Simulation summary

Q: What does r2SCAN+rVV10 give for the reaction Hf(NMe2)4 → C8H23HfN4* + H* (by C-H scission; Hf(NMe2)4 = tetrakis(dimethylamido)hafnium) at a full inhibitor layer of octylphosphonic acid (bound by OctPO3H2 → PC8H18O3* + ½ H2; 5.4 per nm²) on bare (110) face of tungsten (slab cell with a surface area of 1.48 nm²) (remark: not checked against measurements; a surface atom is drawn up, over an unknown barrier; from a constrained structure, not a true saddle; its electronic state is in doubt)?
A: The TS energy relative to separated reactants is 12.52 eV, the barrier height measured from the adsorbed state is 13.12 eV and the shift of the transition-state energy by the inhibitor, inhibited less uninhibited surface, each at its best site is 16.13 eV.